Simulation summary

crystal, space group, system, method, remark, defect formation enthalpy ΔHf [eV]
intermetallic RbBi2, Fd-3m, "neutral argon in an interstitial position, bismuth-rich, 24 atoms/cell", r2SCAN meta-GGA, doubtful: it includes the strain energy of another functional's geometry, 2.76
intermetallic PtPd6Ag, P4/mmm, "neutral palladium-site vacancy (next to 2 Ag, 8 Pd and 2 Pt), relative to the pure elements, supercell of 32 atoms", PET-MAD-S 1.6 (machine-learned potential), -, 1.33
ordered In0.25Ga0.25Al0.5P, I-42m, "neutral phosphorus-site vacancy, relative to the pure elements, supercell of 40 atoms", HSE06 hybrid DFT, doubtful: it includes the strain energy of another functional's geometry, 4.11
Ca2PdNi3As4, P-4m2, "neutral Ca vacancy, 30-atom cell, from the pure elements", DFT (PBEsol), -, 3.67
ordered Sc0.125In0.875N, C2/m, "neutral lithium in an interstitial position, relative to the pure elements, supercell of 32 atoms", SCAN+rVV10, doubtful: it includes the strain energy of another functional's geometry, 2.51
intermetallic Y5RhAu4, P4/mmm, "neutral yttrium-site vacancy (site 2 of 3), relative to the pure elements, supercell of 40 atoms", HSE06 hybrid DFT, doubtful: it includes the strain energy of another functional's geometry, 2.59
intermetallic NiPt, C2/m, "neutral nickel-site vacancy (next to 4 Ni and 8 Pt), nickel-rich, 32 atoms/cell", DFT (PBEsol), doubtful: it relaxed to a cell whose proportions differ from the given one's by over 8%, 1.40
beryllium mercury telluride BeHg6Te7, R3, "neutral tellurium-site vacancy (site 2 of 3), relative to the pure elements, supercell of 28 atoms", HSE06 hybrid DFT, doubtful: it includes the strain energy of another functional's geometry, 2.22